{"compound": "P-6m2 WN(10-10) on Imma MgB7(010)", "method": "r2SCAN+rVV10 with HSE06 band edges", "remark": "this method failed a lab check: a barrier's change between two metals on one substrate", "Schottky barrier Φ_n [eV]": 0.933, "Schottky barrier Φ_p [eV]": 1.22}
{"compound": "tungsten carbide (11-20) on disilicon dinitride oxide (100)", "method": "r2SCAN+rVV10", "d_min (film–substrate) [angstrom]": 2.03, "dipole-induced potential shift at the interface [eV]": -0.686}
{"compound": "Fm-3m Ag(110) on I4/mmm OsAl2(110), fit 3", "method": "r2SCAN+rVV10", "d_min (film–substrate) [angstrom]": 2.63, "dipole-induced potential shift at the interface [eV]": -0.697}
{"compound": "gallium(II) sulfide monolayer/Ta2Se", "method": "r2SCAN+rVV10 with HSE06 band edges", "remark": "this method failed a lab check: a barrier's change between two contacts, against spectra", "Schottky barrier Φ_n [eV]": 0.380, "Schottky barrier Φ_p [eV]": 2.89}
{"compound": "VRh3(111) on Cu3Sn(100)", "method": "r2SCAN+rVV10", "work of separation [J m-2]": 3.96, "d_min (film–substrate) [angstrom]": 2.63, "contact potential across the interface [eV]": 0.244}
{"compound": "AlGaAs2(100) [zincblende (110)]/cadmium tin phosphide (110) heterojunction", "method": "r2SCAN+rVV10 with HSE06 band edges", "barrier height for holes going from the film to the substrate [eV]": 0.0629, "barrier height for electrons going from the substrate to the film [eV]": 0.614}
{"compound": "titanium disilicide (111) (Fddd) on lanthanum rhodate (001)", "method": "r2SCAN+rVV10", "d_min (film–substrate) [angstrom]": 1.67, "dipole-induced potential shift at the interface [eV]": 0.758}
{"compound": "KTbS2(10-14) on orthorhombic cesium lead bromide (010)", "method": "r2SCAN+rVV10", "work of separation [J m-2]": 0.616, "d_min (film–substrate) [angstrom]": 2.78, "dipole-induced potential shift at the interface [eV]": -0.996}